crystal & symmetry & system & method & remark & formation enthalpy [eV] \\
\hline
BaAg2BSe4 & I-42m & point defect V_B⁰, 32-atom cell, from the pure elements & r²SCAN & - & 2.62 \\
Co6AlGe & P4/mmm & point defect Al_Co⁰ (site 3 of 3), 32-atom cell, from the pure elements & r²SCAN & - & 0.61 \\
ZrNi4Ag & F-43m & neutral Ag-on-Ni antisite, 24-atom cell, from the pure elements & rVV10 & - & 1.25 \\
Ag2In2SO3 & Pm & point defect V_Ag⁰ (next to 2 O), 32-atom cell, from the pure elements & PBEsol+D3 & doubtful: it includes the strain energy of another functional's geometry & 0.80 \\
La2Rh4InSn3 & P-4m2 & point defect In_Sn⁰ (5-fold site), 30-atom cell, from the pure elements & GGA-PBEsol & - & 0.78 \\
TiGeO4 & Cmmm & neutral H interstitial, 24-atom cell, from the pure elements & MS-PBEl & doubtful: it includes the strain energy of another functional's geometry & 0.81 \\
Y10Ga3Bi3 & P-62m & point defect Ar_i⁰, 32-atom cell, from the pure elements & r²SCAN & - & 2.55 \\
MgHgSe2 & Pmn21 & neutral O interstitial, 32-atom cell, from the pure elements & MACE-MPA-0 (machine-learned potential) & - & -1.00 \\
SnSi5C6 & P-4m2 & neutral H interstitial, 48-atom cell, from the pure elements & PET-OMat-S (machine-learned potential) & - & 1.30 \\
Ti4RhBi2 & C2/c & point defect V_Ti⁰, 28-atom cell, from the pure elements & r²SCAN & - & 1.73 \\
Ga5AlN4As2 & Cm & point defect V_As⁰ (next to 2 Al and 2 Ga), 36-atom cell, from the pure elements & r²SCAN+rVV10 & - & 0.63 \\
Ga6P5Sb & P3m1 & point defect V_Ga⁰ (site 5 of 6), 48-atom cell, from the pure elements & WC & doubtful: it includes the strain energy of another functional's geometry & 3.20 \\
Ti3Se5 & P-1 & point defect V_Ti⁰ (site 3 of 4), 32-atom cell, Ti-rich & r²SCAN+SOC & doubtful: it includes the strain energy of another functional's geometry & 3.47 \\
Te3Se4 & C2/m & point defect V_Se⁰ (3-fold site), 35-atom cell, Te-rich & rVV10 & doubtful: the cells may differ in a second way, such as a distortion that only some of them made, so their differences needn't come from the stated change & 0.55 \\
Hf2RuSi2 & C2/m & point defect V_Ru⁰, 30-atom cell, from the pure elements & LDA & doubtful: it includes the strain energy of another functional's geometry & 2.36 \\
CaYAuAg & F-43m & point defect Ag_Au⁰, 32-atom cell, from the pure elements & HSE & doubtful: it includes the strain energy of another functional's geometry & 1.09 \\